* rhombohedral LaAlO3 [R-3c], Ca on La's site next to Hf on Al's site, charge 0, atom: Ca with 12 O at 2.45 to 3.06 Å and 1 Al at 3.11 Å, part of the defect: DFT-r2SCAN Ca Bader charge q (ground state) 1.61 e
* CaF2 [Fm-3m], lanthanum–vacancy complex (La_Ca–V_Ca), charge -1, atom: Ca with 8 F at 2.25 to 2.41 Å, 3.8 Å from the defect: DFT-r2SCAN Ca Bader charge q (ground state) 1.69 e, defect-induced change in the Bader charge on calcium 0.00 e
* single Ca adatom on freestanding monolayer graphene with a divacancy edged by 4 alternating N and O dopants, at its adsorption site: r2SCAN+rVV10 net atomic charge of Ca from Bader analysis 1.58 e, atomic moment of calcium by Hirshfeld analysis 0.00 Bohr magnetons, total spin moment of the cell 0.0 Bohr magnetons, nearest-neighbor Ca–N distance 2.22 Å, nearest-neighbor Ca–O distance 2.25 Å
* Os [P63/mmc], calcium on an osmium site at an I2-type (0001) stacking fault: DFT-r2SCAN calcium Bader net charge at the nearest site to the fault plane 1.19 e, nearest-neighbor distance of Ca on the site nearest the fault plane 2.806 Å, Bader charge of Ca far from the fault 1.15 e, shortest bond length of Ca in the bulk-like region away from the fault 2.765 Å, defect relaxation volume away from the fault, in the bulk-like region 6.8 Å3
* CTi [Fm-3m], calcium-for-titanium substitution: DFT-r2SCAN q_Bader(Ca) 1.24 e, μ(Ca) 0 Bohr magnetons, Ω_rel 9.0 Å3, shortest Ca-C interatomic distance 2.29 Å
* Ag [Fm-3m], Ca_Ag at the (111) CTB: r2SCAN (VASP) calcium Bader net charge at the nearest site to the fault plane 1.4 e, minimum Ca–Ag separation for the site nearest the fault plane 2.971 Å, Ca off-site displacement (site nearest the fault plane) 0.00 Å, Bader charge of Ca far from the fault 1.4 e, distance from Ca to its nearest Ag neighbor in the bulk-like region far from the fault 2.969 Å, distance of the Ca atom from its ideal site in the bulk-like region far from the fault 0.00 Å